Calculated properties

An N atom (bonded to 2 C and Si, and to Si of the surface; one of 2 alike) of intact adsorbed SiH(NMe2)3 on Si-terminated bare CoSi₂(111) surface (outermost trilayer Si-Co-Si) (adsorbed at an areal density of 0.91/nm²) was studied in PBEsol ΔSCF on r²SCAN+rVV10 geometries (remark: not checked against measurements; at best metastable, as a reacted form is lower; the hole is probably overscreened in this small cell), where its work-function-corrected N 1s BE shift (adsorbate-free surface Φ added) relative to N coordinated to 2 C and one Si in tris(dimethylamino)silane (TDMAS) vapor equals 1.54 eV.
An N atom (in C6H18HfN3; bonded to 2 C and Hf, and to Al of the surface; one of 2 alike) of the adsorbed product of the step Hf(NMe2)4 → Hf(NMe2)3* + NMe2* on bare AlN(101̄0) surface (adsorbed at an areal density of 1.08/nm²) was studied in HSE06 ΔSCF on r²SCAN+rVV10 geometries (remark: not checked against measurements; the product may have lower forms), where its N 1s XPS chemical shift vs. N bonded to 2 C and one Hf in gaseous tetrakis(dimethylamido)hafnium equals 0.68 eV.
An N atom (in C6H18HfN3; bonded to 2 C and Hf, and to Ti of the surface; one of 2 alike) of the adsorbed product of the step Hf(NMe2)4 → Hf(NMe2)3* + NMe2* on bare TiN(100) surface (adsorbed at an areal density of 0.86/nm²) was studied in RPBE ΔSCF on r²SCAN+rVV10 geometries (remark: not checked against measurements; the program warned about the relaxation's electronic state; the product may have lower forms; the hole is probably overscreened in this small cell), where its BE(N 1s) + Φ(adsorbate-free surface) − BE(N 1s, N bonded to 2 C and Hf in Hf(NMe2)4 gas) equals -1.00 eV.
An N atom (in C11H24N3Zr; bonded to H, 2 C and Zr; donating an H bond to O) of reacted ZrCp(NMe2)3 (turned into C11H24N3Zr (with H from the slab, on O)) on am-SiO₂ with a surface OH concentration of 4.1 per nm² (adsorbed at an areal density of 0.69/nm²) was studied in HSE06 ΔSCF on r²SCAN+rVV10 geometries (remark: not checked against measurements; one small patch, and a learned potential made the glass; the surface is metastable, as it has a lower form; other products may be lower), where its shift in N 1s binding energy from that of N bonded to 2 C and Zr in tris(dimethylamido)cyclopentadienylzirconium vapour equals 1.92 eV.
Within PBEsol ΔSCF on r²SCAN+rVV10 geometries, an N atom (bonded to 2 C and Si) of intact adsorbed SiH(NMe2)3 on clean (0001) face of Al₂O₃ in the alpha phase (adsorbed at an areal density of 0.73/nm²) (remark: not checked against measurements) is found to have a N 1s core-level shift (CLS) referenced to N with 2 C and one Si as bonded neighbors in the free tris(dimethylamino)silane (3DMAS) molecule of 1.00 eV.
An N atom (bonded to 2 H and N, and to Hf of the surface; donating an H bond to O) of intact adsorbed N2H4 on bare monoclinic-phase HfO₂ (1̄11) substrate (adsorbed at an areal density of 0.76/nm²) was studied in PBEsol ΔSCF on r²SCAN+rVV10 geometries (remark: not checked against measurements), where its N 1s core-electron binding energy shift (ΔCEBE) relative to N bound to 2 H and N in an isolated N₂H₄ molecule equals 0.50 eV.
An N atom (bonded to 2 H and N, and to Mg of the surface; one of 2 alike) of intact adsorbed N2H4 on bare MgO(100) surface (adsorbed at an areal density of 0.71/nm²) was studied in HSE06 ΔSCF on r²SCAN+rVV10 geometries (remark: not checked against measurements), where its N 1s core-electron binding energy shift (ΔCEBE) relative to N bound to 2 H and N in an isolated N₂H₄ molecule equals -0.19 eV.
Within RPBE ΔSCF on r²SCAN+rVV10 geometries, an N atom (in C6H18N3Ti; bonded to 2 C and Ti, and to Ru of the surface; one of 2 alike) of the adsorbed product of the step Ti(NMe2)4 → Ti(NMe2)3* + NMe2* on Ru(0001) (clean surface) (adsorbed at an areal density of 0.99/nm²) (remark: not checked against measurements; the product may have lower forms) is found to have a N 1s binding energy shift with respect to N bound to 2 C and one Ti in gas-phase TDMAT (work function of the adsorbate-free surface added) of 0.60 eV.
Within HSE06 ΔSCF on r²SCAN geometries, an Au atom occupying a Si lattice site (Au_Si) in beta-Si₃N₄ (charge -1, atom: N with 2 Si at 1.67 to 1.69 Å and 1 Au at 1.97 Å, 2.0 Å from the defect) (remark: such values missed their lab check; the ground state's spin is unsure) is found to have a nitrogen 1s core-electron binding energy minus its value at the same site in the defect-free lattice of -1.14 eV and a ΔE_B(N 1s) relative to the perfect-crystal N site average of -1.44 eV.
An N atom (in C12H30HfN3; bonded to 2 C and Hf; one of 3 alike) of the adsorbed product of the step Si-H* + Hf(NEt2)4 → Si-Hf(NEt2)3* + HNEt2 on H/Si(100)-(2×1) (1 ML, one H per dimer atom) (adsorbed at an areal density of 0.85/nm²) was studied in PBEsol ΔSCF on r²SCAN+rVV10 geometries (remark: not checked against measurements; the product may have lower forms), where its core-level N 1s binding-energy shift (relative to N bonded to 2 C and Hf in gaseous Hf(NEt2)4) equals 0.14 eV.
Within r²SCAN ΔSCF, an As-site vacancy adjacent to a N atom occupying an As lattice site (V_As–N_As) in ZB GaAs (charge -1, atom: N with 4 Ga at 2.04 to 2.11 Å, part of the defect) (remark: such values missed their lab check; one k-point can split like atoms by about 0.3 eV) is found to have a ΔE_B(N 1s) relative to N_As (q = 0) of -0.43 eV, a N 1s BE shift due to initial-state effects, relative to the N-on-As defect at q = 0 of -0.40 eV and a N 1s XPS shift due to final-state effects (referenced to nitrogen substituting for arsenic in the 0 charge state) of -0.03 eV.
An N atom (in C2H6N; bonded to 2 C, and to 2 W of the surface) of the adsorbed product of the step SiMe3(NMe2) → SiMe3* + NMe2* on W(110) (clean surface) (adsorbed at an areal density of 0.88/nm²) was studied in RPBE ΔSCF on r²SCAN+rVV10 geometries (remark: not checked against measurements; the product may have lower forms), where its N 1s BE shift from N attached to 2 C and one Si in TMSDMA vapor, after addition of the adsorbate-free substrate's work function equals -0.33 eV.
In on Zn's site next to N on O's site in wurtzite ZnO (P63mc) (charge 0, atom: N with 3 Zn at 1.93 Å and 1 In at 2.04 Å, part of the defect) was studied in r²SCAN ΔSCF (remark: such values missed their lab check), where its ΔE_B(N 1s) relative to N_O (q = -1) equals 0.92 eV, its N 1s BE shift due to initial-state effects, relative to the N-on-O defect at q = -1 equals 0.93 eV and its N 1s XPS shift due to final-state effects (referenced to nitrogen substituting for oxygen in the -1 charge state) equals -0.01 eV.
Within r²SCAN ΔSCF on HSE06 geometries, an N atom (bonded to 2 Si at 1.74 to 1.78 Å and 1 Ga at 1.83 Å; 3.0 Å from the defect's centre; 1.1 Å into the amorphous Si3N4 from the interface at the Ga face (0001) of GaN) at an N vacancy (charge +3; 1.4 Å into the GaN from the interface at the Ga face (0001) of GaN) in a stack of Si₃N₄/GaN (polar faces) (remark: atoms' shifts narrowly missed their lab check; one small model of the interface) is found to have a N 1s core-level shift relative to the same atom in the defect-free structure of 1.49 eV.
Within RPBE ΔSCF on r²SCAN+rVV10 geometries, an N atom (in N2; bonded to N, and to Ru of the surface) of reacted N2O (split into N2 (on Ru) and O (on Al and Ru)) on bare RuAl(110) surface (adsorbed at an areal density of 1.00/nm²) (remark: not checked against measurements; other products may be lower) is found to have a ΔBE(N 1s) relative to N-bonded N in N₂O gas, after adding the adsorbate-free surface work function Φ of -3.54 eV.
Within HSE06 ΔSCF, an N atom (bonded to 3 Si at 1.70 to 1.79 Å; 3.3 Å from the defect's centre; 3.7 Å into the amorphous Si3N4 from the interface) at an N vacancy (charge 0; spin moment 1 μB; 5.8 Å into the amorphous Si3N4 from the interface) in a stack of Si₃N₄ capped with SiO₂ (remark: atoms' shifts narrowly missed their lab check; one small model of the interface; the mean of any spin-split line; atoms move off their sites) is found to have an E_B − ⟨E_B⟩ for N 1s (average taken inside the amorphous Si₃N₄ without the defect) of -0.31 eV.
An N atom (bonded to 2 Si at 1.72 Å and 1 Ga at 1.89 Å; 4.9 Å from the defect's centre; 1.1 Å into the amorphous Si3N4 from the interface at the metal face (0001) of Al0.25Ga0.75N) at interstitial H (charge -1; 4.9 Å into the amorphous Si3N4 from the interface at the metal face (0001) of Al0.25Ga0.75N) in a stack of Si3N4 on the polar faces of Al0.25Ga0.75N was studied in PBEsol ΔSCF on HSE06 geometries (remark: atoms' shifts narrowly missed their lab check; one small model of the interface; includes this model's interface dipole), where its N 1s core-level shift (CLS) from the mean binding energy inside the Al₀.₂₅Ga₀.₇₅N in the absence of the defect equals -0.77 eV, its N 1s ΔBE (initial-state part, ref. mean BE inside Al₀.₂₅Ga₀.₇₅N without the defect) equals -1.25 eV and its N 1s final-state shift vs. the average peak position in the interior of the pristine Al₀.₂₅Ga₀.₇₅N equals 0.48 eV.
Within PBEsol ΔSCF on r²SCAN+rVV10 geometries, an N atom (bonded to 3 Si) of intact adsorbed trisilylamine on bare C54-TiSi2(001) (coverage 0.64 per nm²) (remark: not checked against measurements; the thin slab distorts; the surface is metastable, as it has a lower form; at best metastable, as a reacted form is lower; a bond of the surface opens) is found to have a N 1s binding energy shift relative to N bonded to 3 Si in gas-phase SiH₃(NSi₂H₆), with the work function of the adsorbate-free surface added of -2.13 eV.
A native Ga interstitial adjacent to a N atom occupying an O lattice site (Gaᵢ–N_O) in monoclinic Ga₂O₃ (charge 0, on the O site with 3 Ga at 1.84 to 1.94 Å, atom: N with 4 Ga at 1.88 to 1.98 Å, part of the defect) was studied in HSE06 ΔSCF on r²SCAN geometries (remark: such values missed their lab check), where its ΔE_B(N 1s) relative to N_O (q = -1) equals 1.19 eV.
An N atom (bonded to 3 Si at 1.68 to 1.75 Å; 3.9 Å into the amorphous Si3N4 from the interface) in a stack of amorphous Si₃N₄ capped with amorphous Al₂O₃ was studied in HSE06 ΔSCF (remark: atoms' shifts narrowly missed their lab check; one small model of the interface), where its N 1s core-electron binding energy shift (ΔCEBE), with the a-Si₃N₄ interior average set to zero equals 0.13 eV.
An N atom (in C2H6N; bonded to 2 C, and to 2 Ir of the surface) of the adsorbed product of the step Hf(NMe2)4 → Hf(NMe2)3* + NMe2* on Ir(111) (clean surface) (adsorbed at an areal density of 0.98/nm²) was studied in RPBE ΔSCF on r²SCAN+rVV10 geometries (remark: not checked against measurements; the product may have lower forms), where its BE(N 1s) + Φ(adsorbate-free surface) − BE(N 1s, N bonded to 2 C and Hf in Hf(NMe2)4 gas) equals 1.18 eV.
Within r²SCAN ΔSCF, O in an interstitial position adjacent to a N atom occupying a C lattice site (Oᵢ–N_C) in 4H-SiC (P6₃mc, no. 186) (4H polytype, charge +1, on the C site with 4 Si at 1.88 to 1.90 Å, atom: N with 4 Si at 1.82 to 2.03 Å and 1 O at 2.25 Å, part of the defect) (remark: such values missed their lab check) is found to have a ΔE_B(N 1s) relative to N_C (q = +1) of -0.33 eV, a N 1s BE shift due to initial-state effects, relative to the N-on-C defect at q = +1 of -0.43 eV and a N 1s XPS shift due to final-state effects (referenced to nitrogen substituting for carbon in the +1 charge state) of 0.10 eV.
An As atom occupying a N lattice site (As_N) in wurtzite GaN (P6₃mc, no. 186) (charge 0, atom: N with 4 Ga at 1.96 Å, 5.2 Å from the defect) was studied in HSE06 ΔSCF on r²SCAN geometries (remark: such values missed their lab check), where its N 1s core-level shift relative to the perfect crystal equals 0.03 eV.
An N atom (bonded to 3 Al at 1.91 to 1.95 Å and 1 Ga at 1.97 Å; 3.5 Å into the Al0.25Ga0.75N from the interface at the N face (000-1) of Al0.25Ga0.75N) in a stack of Al2O3 on Al0.25Ga0.75N(0001) was studied in HSE06 ΔSCF (remark: atoms' shifts narrowly missed their lab check; one small model of the interface; the glass has partly ordered), where its N 1s BE shift (reference: mean peak position inside the Al₀.₂₅Ga₀.₇₅N) equals -0.08 eV.